1. amorphous In-Ga-Zn-O (In:Ga:Zn = 2:1:3), O atom (bonded to 1 In and 3 Zn; 3.41 Å from the defect) at an O vacancy (charge +2; the missing O was bonded to 2 In and 1 Zn; nearest metals Zn at 2.1 Å, In at 2.4 Å, In at 2.8 Å, Zn at 3.1 Å and Zn at 3.1 Å): r2SCAN (remark: such values missed their lab check; a learned potential made the glass; includes a lasting rearrangement of the glass) ¹⁷O C_Q 3.60 MHz, asymmetry η$_Q$ of the quadrupole coupling tensor 0.31
2. ZrSiO4 [I41/amd], F on O's site next to P on Si's site, charge +1, spin 1/2, about Cs symmetry, nucleus: Zr with 7 O at 2.11 to 2.27 Å and 1 F at 2.23 Å, 3.53 Å from the atom with the most spin: DD-PBE0 on HSE06 geometries (remark: this charge is never the stable one) quadrupolar coupling constant of ⁹¹Zr -25.4 MHz, net unpaired spin inside the atomic Voronoi polyhedron 0.013 electrons
3. (2×1) Si$_{0.5}$Ge$_{0.5}$(100) with one hydrogen atom chemisorbed on each atom of the surface dimers, etch step (*Si)SiH3 + *Ge-H → *Si-*Ge + SiH4(g) (SiH4 leaving, with a neighbour's H; once the site has reacted with 2 H2), site: Si, initial bonds (Å): H 1.48, H 1.49, H 1.49, Si 2.35, bond broken: 2.35 Å, cell area: 1.22 nm²: rev-vdW-DF2//r²SCAN+rVV10 (remark: r2SCAN+rVV10 missed its lab check on desorption; may include the relief of strain in an etched pit; one random arrangement of the alloy) energy change on reaction to the separated products 1.66 eV
4. amorphous In-Ga-Zn-O (In:Ga:Zn = 4:1:1), O atom (bonded to 3 In at 2.05 to 2.06 Å), quenched structure 5, no defects: r²SCAN with semicore states (remark: such values missed their lab check; a learned potential made the glass) ¹⁷O C_Q 5.24 MHz
5. the aqueous conversion of [Cr(C4H3O6)(H2O)3] (octahedral, quartet, ligand bound by 1 alcohol O and 2 carboxyl O, protonated at alcohol O) to [Cr(C4H4O6)(OH)(H2O)3] (octahedral, quartet, ligand bound by 1 alcohol O and 1 carboxyl O, protonated at alcohol O and carboxyl O), balanced by liquid water; ligand, in any protonation state: L-tartrate: r²SCAN-D4/SMD//B3LYP-D4 with no outer waters (remark: not checked against measurements) ΔG° at 25 °C 34.5 kJ/mol
6. fluorinated m-HfO$_2$(001) with 7.6 bridging F/nm², surface Hf atom (bonded to 4 O and 2 F, and to C of the adsorbate; 1.0 Å below the adsorbate-free surface's top heavy atom) beside intact adsorbed C2H4, θ = 0.95 nm⁻²: HSE06 ΔSCF on r²SCAN+rVV10 geometries (remark: its lab check passed, but had no case like this; one of several forms of this termination; the surface is metastable, as it has a lower form; its calibration, in a metal, may not carry over; less sure for a transition metal in a compound) Hf 4f7/2 binding energy (referenced to the vacuum level of the adsorbate-free surface, calibrated to one measured line) 22.76 eV
7. atomic Si on the Al-terminated Al3Ti(110) surface, 1.4 Si atoms/nm², most stable site: rev-vdW-DF2 (remark: metastable, as a structure with a displaced host atom lies lower) lowest of the three vibrational frequencies of Si (host atoms fixed) 100 cm-1, middle of the three vibrational frequencies of Si (host atoms fixed) 216 cm-1, highest of three vibrational eigenfrequencies with only the Si atom free to move 257 cm-1
8. bare monoclinic ZrO2(-111), surface O atom (bonded to 2 Zr, and to Ti of the adsorbate; level with the adsorbate-free surface's top heavy atom; one of 2 alike) beside the adsorbed product of the step TiCl3* → TiCl2* + Cl* (earlier: TiCl4 dissociates at its bond to Cl), coverage 0.75 per nm²: PBEsol ΔSCF on r²SCAN+rVV10 geometries (remark: its lab check passed, but had no case like this; the product may have lower forms) O 1s binding energy (referenced to the vacuum level of the adsorbate-free surface, calibrated to one measured line) 535.97 eV, binding energy offset of the oxygen 1s photoemission peak from the substrate's own peak 0.63 eV
9. HfZrO4 [Pc], F on O's site next to Ti on Hf's site, polar orthorhombic phase, Hf and Zr in alternate (001) planes, charge -1, spin 1, on the O site with 2 Hf and 1 Zr at a mean 2.11 Å, about C1 symmetry, nucleus: Ti with 6 O at 2.16 to 2.40 Å and 1 F at 2.19 Å, part of the defect and with the most spin: HSE06 net unpaired spin inside the atomic Voronoi polyhedron 1.650 electrons, site-projected net spin of s character (PAW sphere) 0.007 electrons, atomic p spin population ρ$_p$ (PAW sphere) 0.010 electrons, integrated d spin density inside the atomic PAW sphere 1.558 electrons
10. beta-Ga$_2$O$_3$ (010) (clean surface), surface Ga atom (bonded to 5 O; 1.7 Å below the adsorbate-free surface's top heavy atom) beside reacted SiHMe3 (split into C3H9Si (on O) and H (on Ga)), θ = 0.73 nm⁻²: HSE06 ΔSCF on r²SCAN+rVV10 geometries (remark: its lab check passed, but had no case like this; the surface is metastable, as it has a lower form; its calibration, in a metal, may not carry over; other products may be lower) Ga 2p3/2 binding energy (referenced to the vacuum level of the adsorbate-free surface, calibrated to one measured line) 1123.27 eV
11. amorphous In-Ga-Zn-O (In:Ga:Zn = 5:1:3), H atom (neighbours Zn at 1.77 Å (which has 3 O), In at 1.84 Å (5 O); nearest O at 2.33 and 2.55 Å) at an O vacancy holding one H (charge -1; as H on metal; the missing O was bonded to 4 In; nearest metals In at 1.7 Å, In at 1.8 Å, In at 2.2 Å, In at 2.4 Å and Zn at 3.2 Å): HSE06 on r²SCAN geometries (remark: such values missed their lab check, which had only other elements; a learned potential made the glass; it may ionize in a larger cell; metals trap two of the electrons, and in HSE06 such forms are almost never as stable as charge +1) ²H quadrupole coupling constant C_Q 0.045 MHz, asymmetry η$_Q$ of the quadrupole coupling tensor 0.48
12. SiC [F$\bar{4}$3m], uniaxial deformation normal to the (100) planes, Poisson effect suppressed: PBEsol (remark: not checked against measurements; in r2SCAN an instability sets in before the peak) ideal strength with lateral strains fixed at zero (first peak in true stress) 88.2 GPa, nominal tensile strain at the stress maximum 36 %
13. hafnium nitride (HfN) [Fm$\bar{3}$m], added Co atom, N-site kick-out, with the displaced N kept in the cell: r2SCAN Co Bader charge -1.51 e, magnetic moment on the Co atom 0 μ_B, relaxation volume ΔV$_{rel}$ 20.6 Å^3, closest Co-N contact 1.80 Å, closest Co-Hf contact 2.29 Å
14. amorphous ternary oxide containing gallium and zinc in a mole ratio of 2 to 1, O atom (neighbours Ga at 1.83 Å (which has 4 O), Ga at 1.84 Å (5 O), Zn at 2.02 Å (4 O)), non-defective cell, melt-quench realization 4, spectrum broadened by 1 eV, photon energies calibrated using the experimental ZnO peak: LAK with a full core hole on r²SCAN geometries (remark: such values missed their lab check; a learned potential made the glass) oxygen K-edge XAS onset (0.25 Mb cross-section threshold) 532.78 eV, center of gravity of the O K-edge absorption from 528 to 548 eV 538.48 eV, energy of the absorption maximum in the single-peaked O K-edge spectrum 535.0 eV
15. rutile TiO$_2$ [P4$_2$/mnm], osmium replacing titanium, charge +3, spin 1/2, about D2h symmetry, nucleus: Ti with 6 O at 1.91 to 2.09 Å, 3.64 Å from the atom with the most spin, mean of 4 alike: PBEsol on HSE06 geometries net unpaired spin inside the atomic Voronoi polyhedron 0.009 electrons
16. CHC adsorbed on Ru/Si-terminated CsCl-type RuSi(110) precovered with 14.4 Si per nm², 0.97 nm² cell: rev-vdW-DF2 (remark: this method missed its lab check on clean surfaces; an adsorbed state may be short-lived) formation energy (reference species: CH$_4$(g), H$_2$(g)) 3.07 eV, coverage-induced change in adsorption energy from the clean surface (positive if weaker) -0.17 eV